## W on Ga's site with added H near the interface of amorphous Al2O3 on β-Ga2O3(-201), 2.3 Å on the β-Ga2O3 side of interface 1
r²SCAN results
remark: one site in one model; shallow levels aren't counted; the passivant doesn't stay bonded at the defect; its depth differs with its charge
ground-state charge q at the p-type limit (E_F = VBM) of β-Ga2O3: 4 e
stable charge state q for E_F at conduction-band minimum of β-Ga2O3: 2 e

## near-interfacial V_O center in the SiO2 (amorphous)/β-Ga2O3(-201) stack, 6.1 Å from interface 2 on the β-Ga2O3 side, 4-fold Ga-coordinated site
HSE results
remark: one site in one model; shallow levels aren't counted
ground-state charge q at the p-type limit (E_F = VBM) of β-Ga2O3: 2 e
stable charge state q for E_F at conduction-band minimum of β-Ga2O3: 0.00 e